Computed values

| Compound | Case | Method | Remark | Result |
|---|---|---|---|---|
| oxygen vacancy complexed with nitrogen in the vicinity of the interface of amorphous Al$_2$O$_3$ with bixbyite-type In$_2$O$_3$(001) | in bixbyite In$_2$O$_3$, 2.4 Å from interface 1 | HSE | one site in one model; includes a wider rearrangement of the stack; not checked against measurements | E$_{bind}$ of N (isolated-atom reference, positive = stable against loss of the atom), same charge +2 with and without the atom 1.40 eV |
| V_O–N complex near the a-Al$_2$O$_3$/1L-MoS$_2$ interface | 1.5 Å into the a-Al$_2$O$_3$ from interface 1 | HSE06+D3(BJ) | one site in one model; includes a wider rearrangement of the stack; a lower structure may be missing; not checked against measurements | energy released on binding a free N atom, Fermi level at the conduction band minimum of monolayer MoS$_2$ 4.66 eV |
| near-interface V_As plus N for Al$_2$O$_3$ on Ga-terminated GaAs(001) | 1.7 Å below interface 1 on the GaAs side, top Al$_2$O$_3$/cation-terminated GaAs(001) interface | r²SCAN | one site in one model; the defect moves or rebonds away from this site; includes a wider rearrangement of the stack; not checked against measurements | E$_{bind}$ of N (isolated-atom reference, positive = stable against loss of the atom), same charge 0 with and without the atom 5.84 eV |
| O vacancy with added N near the interface of amorphous Al$_2$O$_3$ on ZnO(11$\bar{2}$0) | 0.5 Å into the a-Al$_2$O$_3$ from interface 1 | HSE | one site in one model; not checked against measurements | E$_{bind}$ of N (isolated-atom reference, positive = stable against loss of the atom), same charge 0 with and without the atom 5.72 eV |